Al4 Ba3 Pt4 [Cmcm], r2SCAN structure, axes b < a < c
functional: PBEsol + Boltzmann transport with a constant mean free path
remark: not checked against measurements
transverse orbital magnetoresistance Δρ/ρ (averaged over three axes, with field times mean free path at 100 T nm): 4.8 %
transverse orbital magnetoresistance Δρ/ρ (averaged over three axes, with field times mean free path at 1000 T nm): 86 %
longitudinal orbital magnetoresistance Δρ/ρ (averaged over three axes, with field times mean free path at 100 T nm): 2.3 %
longitudinal orbital magnetoresistance Δρ/ρ (averaged over three axes, with field times mean free path at 1000 T nm): 30 %

Li2 Ni12 P7 [P$\bar{6}$], r2SCAN structure
functional: PBEsol + Boltzmann transport with a constant mean free path
remark: not checked against measurements
transverse orbital magnetoresistance Δρ/ρ (averaged over three axes, with field times mean free path at 100 T nm): 2.3 %
transverse orbital magnetoresistance Δρ/ρ (averaged over three axes, with field times mean free path at 1000 T nm): 67 %
longitudinal orbital magnetoresistance Δρ/ρ (averaged over three axes, with field times mean free path at 100 T nm): 1.1 %
longitudinal orbital magnetoresistance Δρ/ρ (averaged over three axes, with field times mean free path at 1000 T nm): 24 %